rVV10 run on C9H7N3 in #2 finished: calculated band-gap energy = 1.84 eV
LDA run on GaHg2NaS4 in #42 finished: calculated band-gap energy = 0.71 eV
AM05 run on silver aluminium sulfide (AgAlS2) in #156, +1% strain along [11-20], no Poisson relaxation finished: calculated band-gap energy = 1.81 eV; vs experiment: unstrained AgAlS2 (chalcopyrite, I-42d): band gap 3.13 eV
SOGGA run on Mo2WSe4Te2 in #156, ε_[11-20] = +3.6%, uniaxial finished: calculated band-gap energy = 0.37 eV